First-principles data

We ran RPBE on the (010) surface of Fe2GaN3 (Imm2) (18.9 Å film) (remark: doubtful: it includes the strain energy of another functional's geometry) and found that its surface energy is 1.22 J/m².